At the r2SCAN meta-GGA level, a (100)-oriented surface of LaNi₂Si₂ [#139] (without spin polarization) shows a surface energy γ of 1.46 J/m².
At the r2SCAN+rVV10 level, LaYS3 [Pnma] shows a volume per atom of 25.1 Å³/atom.
According to r2SCAN meta-GGA, a (001)-oriented surface of AsBaNi [#62] (without spin polarization) has a workfunction of 2.11 eV.
At the HSE06+D3 level, BiClMoO₄ [#12] shows an E_f of -1.57 eV per atom.
According to r2SCAN+U, potassium manganate(VII) [#62] has an E_f of -1.36 eV per atom. In the lab, it shows a formation enthalpy of -813.4 kJ/mol (298 K).
At the optB86b-vdW level, indium antimonate [#14] shows an E_f of -1.62 eV per atom.
According to r2SCAN+rVV10, the (0001) surface of Cs2Pd3P2 [P-3m1] has a workfunction of 1.59 eV.
According to r2SCAN+rVV10, the (110) surface of Ra3BiBO3 [Pmn21] (remark: perhaps lowered by a distortion) has a surface energy γ of 0.58 J/m².